Calculated properties

formula  space group  case  functional  remark  result
bare Ru(0001)  -  band of the C-H stretch of CH3 bonded to Ru and Si (the higher in wavenumber of 2 such; 2 modes per cell) at the reacting site before the step SiMe3* → SiMe2* + Me* (earlier: SiMe3(NMe2) dissociates at its bond to NMe2), 1.0 nm² cell  GGA-PBEsol  such values missed their lab check in r2SCAN+rVV10  mean harmonic wavenumber weighted by IR intensity 2958 cm^-1
CH<sub>3</sub>C(O)<sub>2</sub>CHC(CH<sub>3</sub>)O(ad) → acac(ad) + O(ad) on iridium (100)  -  acac: acetylacetonate  r2SCAN+rVV10//rev-vdW-DF2  not checked against measurements  energy change of the surface reaction, each species adsorbed on its own -0.30 eV
amorphous oxide of In and Zn in the atomic ratio 1:5  -  O atom (bonded to 2 In and 3 Zn; 3.82 Å from the defect) at an O vacancy with one H 2.7 Å away (charge -1; as H on metal; the missing O was bonded to 4 Zn; the metals nearest to the vacant site are Zn at 1.6 Å, Zn at 1.7 Å, Zn at 1.7 Å, Zn at 2.8 Å and Zn at 3.1 Å)  LAK on r2SCAN geometries  such values missed their lab check; a learned potential made the glass; metals trap two of the electrons, and in HSE06 such forms are almost never as stable as charge +1  oxygen-17 quadrupolar coupling C_Q -1.20 MHz
monoclinic HfO<sub>2</sub>  -  La–Nb defect pair (La<sub>Hf</sub>–Nb<sub>Hf</sub>), charge +2, spin 1, about C1 symmetry, nucleus: Hf with 7 O at 2.02 to 2.51 Å, 6.39 Å from the atom with the most spin  DD-PBE0 on HSE06 geometries  -  site spin magnetisation (Voronoi-cell integration) -0.013 electrons
amorphous Ga-Zn oxide (Ga:Zn = 2:1)  -  O atom (bonded to 2 Ga and 1 Zn; 3.48 Å from the defect) at interstitial H (charge -1; as a hydroxyl; nearest metals Zn at 2.2 Å, Zn at 2.5 Å, Ga at 2.5 Å, Ga at 2.7 Å and Ga at 2.7 Å)  r²SCAN  not checked against measurements; a learned potential made the glass; the structure isn't a minimum in HSE06; metals trap two of the electrons; includes a lasting rearrangement of the glass; without the cell's charged background, about 0.2 eV higher per unit of positive charge; with the core hole its sign may differ  O 1s XPS binding energy shift (initial-state approximation) referenced to the mean of all O sites in the defect-free film 0.17 eV; ΔE<sub>B</sub>(O 1s, initial state) with respect to the same site in the defect-free cell -0.11 eV
AlF3  -  recoiling F atom, α-AlF3 structure, bonded to 2 Al, 176-atom cell at 0 K, kicked along [0.76 0.24 -1 0.91], 28° from pointing at a bonded neighbour, on a line that passes 0.7 Å from the F atom 5.0 Å ahead, one trajectory after a recoil of 46.9 eV  r²SCAN  not checked against measurements  max. PE over trajectory frames (perfect lattice taken as zero) 30.54 eV
amorphous oxide of Ga and Zn in the atomic ratio 1:5  -  O atom (of a hydroxyl; neighbours Zn at 1.92 Å (which has 4 O), Zn at 2.08 Å (5 O), Zn at 2.09 Å (4 O); H at 1.003 Å; 1.0 Å from the defect) at interstitial H (charge +1; as a hydroxyl; nearest metals Zn at 2.5 Å, Zn at 2.6 Å, Zn at 2.6 Å, Zn at 2.7 Å and Zn at 2.7 Å)  HSE06 ΔSCF on r2SCAN geometries  a learned potential made the glass; includes a lasting rearrangement of the glass; without the cell's charged background, about 0.2 eV higher per unit of positive charge  O 1s core-level shift (CLS) from the mean O binding energy in the pristine film 1.46 eV
4H-SiC  #186  B–Cl defect pair (B<sub>Si</sub>–Cl<sub>C</sub>), 4H polytype, charge +2, on the Si site with 4 C at 1.88 to 1.89 Å and the C site with 4 Si at 1.88 to 1.90 Å, atom: C with 1 B at 1.64 Å and 3 Si at 1.90 to 1.93 Å, 1.6 Å from the defect  r2SCAN ΔSCF  such values missed their lab check  C 1s XPS chemical shift vs. the equivalent site in the defect-free crystal 0.85 eV; C 1s core-level binding energy shift relative to the average over C sites in the perfect crystal 0.82 eV; initial-state contribution to the C 1s core-level shift relative to the same site in the perfect crystal 0.87 eV; screening contribution to the C 1s binding-energy shift with respect to the corresponding site in the pristine crystal -0.02 eV
amorphous oxide of In and Ga in the atomic ratio 1:2  -  O atom (bonded to 3 Ga; to 1 In and 3 Ga without the defect; 2.57 Å from the defect) at interstitial H (charge -1; as H on metal; nearest metals In at 1.8 Å, In at 2.0 Å, Ga at 2.7 Å, Ga at 2.9 Å and Ga at 3.0 Å)  HSE06 on r2SCAN geometries  such values missed their lab check; a learned potential made the glass; usually not the lowest form at this charge  oxygen-17 quadrupolar coupling C_Q 3.90 MHz
bare Ta(110)  -  ordered monolayer of the phosphonic acid C11H26NO3P (R-PO(OH)2 → RPO3H* + ½ H2, R = 11-aminoundecyl), 5.21 molecules per nm², 2 per cell  r2SCAN+rVV10 on rev-vdW-DF2 geometries  this kind of calculation missed its lab check; such changes were mostly too negative  ΔΦ -3.31 eV
cleavage of the Si–O bond by aqueous OH⁻ in the Si(OSiH<sub>3</sub>)(OH)<sub>2</sub>-OSiH<sub>3</sub> cluster model of SiO<sub>2</sub>  -  explicit solvation by 4 further H2O, 1 mol dm⁻³ etchant, by an associative mechanism  r2SCAN-D4/SMD//B3LYP-D4  this method missed its lab check  ΔG‡ at 25 °C (maximum rise in G from the reactants or any prior minimum) 65.8 kJ mol⁻¹; decadic logarithm of the Eyring–Polanyi rate per bond in s⁻¹ at 25 °C with etchant at 1 mol dm⁻³ 1.3
Al(111) with no preadsorbed species  -  band of the antisymmetric C-H stretch of CH3 bonded to Si (the lower in wavenumber of 2 such; 4 modes per cell) at the reacting site after the step SiMe3(NMe2) → SiMe3* + NMe2*, 1.1 nm² supercell  rev-vdW-DF2  the product may have lower forms  mean bond length ⟨r⟩ of the stretching bonds 1.105 angstrom
an extra Ni atom in amorphous SiO2 of ordinary density, built by bond switching  -  charge -1, mean over cells' lowest sites  r²SCAN  the glass is a bond-switching model  atoms-in-molecules (AIM) charge on Ni 0.17 e; net magnetic moment (spin) 1 μ_B
Bi–K co-substituted BaZrO<sub>3</sub> perovskite, 1 Bi + 1 K on Ba sites in a 8-f.u. cell  -  Pm-symmetry configuration, lowest in energy of those found, stress σ = 0, pseudocubic directions with c ≥ b ≥ a  PBEsol on r2SCAN+rVV10 geometries  not checked against measurements  average oxygen Born charge along a -2.95 e; ⟨Z*<sub>bb</sub>⟩ of O -2.87 e; Born effective charge along c averaged over all O ions -2.89 e
(2×1)-reconstructed Si<sub>0.5</sub>Ge<sub>0.5</sub>(100) surface with each dimer atom terminated by one hydrogen atom  -  etch step (*Ge)2(*SiH)Ge(OH) + H2O(g) + H2O(g) → (*Ge)(*SiH)Ge(OH)2 + *GeH + H2O(g) (H2O breaking the Ge-Ge back bond, with a second H2O as the proton's relay), 1.22 nm² supercell  RPBE//r2SCAN+rVV10  not checked against measurements; one random arrangement of the alloy  E<sub>coads</sub> (both molecules before reaction, negative when bound) -0.10 eV; overall reaction energy (isolated reactants to isolated products) 0.78 eV; reaction energy from separated reactants to adsorbed products 0.79 eV; energy required to desorb the volatile reaction product -0.01 eV
wurtzite ZnO  P63mc  Bi on Zn's site, net spin 0 μB at charge +3 and 1 μB at charge +2  HISS  such values missed their lab check  vertical transition energy for radiative electron capture, initial charge state +3 1.51 eV; vertical optical ionization energy, hole to the valence band, initial charge state +3 1.95 eV
InP (110) surface, bare before adsorption, with 8.2 × 10¹⁴ Br atoms/cm² adsorbed  -  removal of one surface atom as PBr3(g), surface unit cell of 1.47 nm²  RPBE//r2SCAN+rVV10  not checked against measurements; a rebuilt layer, which a real surface needn't reach; an upper bound  lowest-energy removal cost among the sites examined, any ligands taken off the surface 1.66 eV
gaseous GaH3(PMe3)  -  name: trihydrido(trimethylphosphine)gallium  binary-encounter-Bethe (BEB) theory on Hartree-Fock orbitals with an ωB97M-V threshold  this method missed its lab check  total electron ionization (EI) cross-section maximum 16.0 Å²
Ge(001)-(2×1):Cl  -  reaction BH3(g) + Cl* → BH2* + HCl(g) (exchange with a surface group; the two bonds swap partners) at a surface Sn atom next to Ge, surface cell area 2.56 nm²  r2SCAN+rVV10  the saddle covers only part of the step  TS distance between the B and Sn atoms that become bonded 2.25 angstrom; TS distance between the H and Cl atoms that become bonded 1.64 angstrom; transition-state interatomic distance of the B–H bond broken in the reaction 1.64 angstrom; transition-state interatomic distance of the Sn–Cl bond broken in the reaction 2.54 angstrom; lower bound on the size of the imaginary frequency along the reaction coordinate at the TS 776 cm^-1
zinc-blende ZnS  F-43m  Co on Zn's site  r2SCAN with HSE06 band edges  such peaks were too low in GaN; this method missed its lab check on levels  PL band maximum ħω_max for radiative capture of a VBM hole in charge state -1 2.46 eV
an O vacancy near the interface of amorphous SiO2 on β-Ga2O3(-201)  -  3.0 Å into the β-Ga2O3 from interface 2, at a site bonded to 4 Ga  HSE  one site in one model; includes a wider rearrangement of the stack; not converged with the cell's size; this method missed its lab check  defect transition energy (+2/0) measured upward from the top of the β-Ga<sub>2</sub>O<sub>3</sub> valence band 3.36 eV; transition level below conduction band of β-Ga2O3 (+2/0) 0.84 eV; Fermi level above the amorphous SiO<sub>2</sub> VBM at which charge states +2 and 0 have equal formation energy 3.74 eV; (+2/0) charge transition level below the CBM of amorphous SiO<sub>2</sub> 3.73 eV
cubic diamond (C)  -  substitutional Se atom, total magnetic moment 0 μB for q = 0 and 1 μB for q = -1, metastable configuration at q = 0  HSE  -  (0/-1) CTL above the VBM 5.21 eV; (0/-1) CTL below the CBM 0.08 eV
reaction HfCp(NH)Cl* → HfCp(NH)* + Cl* on Hf/N-terminated HfN(100)  -  -  rev-vdW-DF2  this method missed its lab check  reaction barrier measured from the adsorbed reactant 0.77 eV
amorphous oxide of Ga and Zn in the atomic ratio 1:1  -  O atom (neighbours Ga at 1.83 Å (which has 4 O), Ga at 1.87 Å (4 O), Ga at 2.18 Å (6 O); 2.01 Å from the defect) at an O vacancy (charge +2; the missing O was bonded to 2 Ga and 1 Zn; nearest metals Zn at 1.6 Å, Ga at 2.2 Å, Ga at 2.6 Å, Zn at 3.2 Å and Ga at 3.3 Å)  r²SCAN  not checked against measurements; a learned potential made the glass; includes a lasting rearrangement of the glass; without the cell's charged background, about 0.2 eV higher per unit of positive charge; with the core hole its sign may differ  O 1s XPS binding energy shift (initial-state approximation) referenced to the mean of all O sites in the defect-free film 0.40 eV; ΔE<sub>B</sub>(O 1s, initial state) with respect to the same site in the defect-free cell 1.04 eV
the reaction Rh(acac)(cod)* → Rh(cyclo[CH2CH2CHCHCH2CHCHCH])(acac)* + H* on Rh(111) precovered with 4.5 C2H5 per nm²  -  1.57 nm² cell, acac: acetylacetonate, cod: 1,5-cyclooctadiene  harmonic transition-state theory on RPBE//rev-vdW-DF2  any barrier to entering the layer is left out; may be too fast, as any rise to the separated fragments isn't counted  common logarithm of the reaction probability per surface collision from the gas phase at 300 °C, layer blocking not included -28.9
Ru substituting for Sc at the Σ3 (112)[1-10] symmetric tilt grain boundary in L1_2 Al<sub>3</sub>Sc  -  solute concentration at the boundary of 1 atom/1.64 nm²  RPBE  not checked against measurements  segregation energy at the most stable site, relative to a substitutional site in bulk Al<sub>3</sub>Sc (negative = favorable segregation) -1.23 eV
protolytic elimination of CH<sub>4</sub> from W(CH<sub>3</sub>)<sub>5</sub>(OH) + H<sub>2</sub>O to form W(CH<sub>3</sub>)<sub>4</sub>(OH)<sub>2</sub> in the gas phase  -  -  CCSD(T)//ωB97X-D3(BJ)  the same calculation in ωB97M-V missed its lab check on transition metals' reaction enthalpies  enthalpy of reaction at 298 K -124.6 kJ mol⁻¹
cubic ordered In<sub>0.25</sub>Al<sub>0.75</sub>As  #215  Ta interstitial defect, alloy with an ordered atomic arrangement  r2SCAN with HSE06 band edges  a lower state may be missing; spin-orbit coupling matters here, and is left out; less sure for a partly filled d or f shell  (+2/+1) CTL above the VBM 1.10 eV; (+2/+1) CTL below the CBM 1.05 eV; (+1/0) CTL above the VBM 1.55 eV; (+1/0) CTL below the CBM 0.60 eV; (0/-1) CTL above the VBM 2.03 eV; (0/-1) CTL below the CBM 0.12 eV
the reaction cyclo[C(CH2CH3)(SiI)CHCHCHCH]* → (EtCp)* + SiI* on Ni/Si-terminated NiSi(010) (axes b < a < c)  -  -  r2SCAN+rVV10//rev-vdW-DF2  the same calculation in rev-vdW-DF2 missed its lab check  reaction barrier measured from the adsorbed reactant 1.35 eV
hexagonal WC  #187  WC prototype, relaxed (0001)[1-100] shear at fixed hydrostatic pressure P = 8 GPa, stress and strain referenced to the unsheared crystal at P  RPBE  not checked against measurements  theoretical shear strength at the first true-stress peak 35.8 GPa; γ<sub>eng</sub> at τ<sub>peak</sub> 15.7 %
gaseous YBr2(NH2)  -  name: amidodibromoyttrium  binary-encounter-Bethe (BEB) theory on G0W0 levels//ωB97X-D3(BJ)  not checked against measurements  total EI cross section (12 eV) 1.22 Å²; total EI cross section (15 eV) 4.21 Å²; total EI cross section (20 eV) 8.21 Å²; total EI cross section (30 eV) 12.8 Å²; total EI cross section (50 eV) 15.9 Å²; total EI cross section (70 eV) 16.2 Å²
Si(100)-(2×1), with one H on each dimer atom  -  surface Si atom (bonded to 3 Si, and to Zr of the adsorbate; 0.2 Å above the adsorbate-free surface's top heavy atom) beside the adsorbed product of the step Si-H* + ZrCp(NMe2)3 → Si-Zr(C5H5)(NMe2)2* + HNMe2, coverage 0.85 per nm²  PBEsol ΔSCF on r2SCAN+rVV10 geometries  its lab check passed, but had no case like this; the product may have lower forms  Si 2p3/2 BE (vs. E<sub>vac</sub> of the adsorbate-free surface, one-point calibration to experiment) 103.70 eV; silicon 2p3/2 core-electron binding energy shift (ΔCEBE) from the same level in the substrate -0.29 eV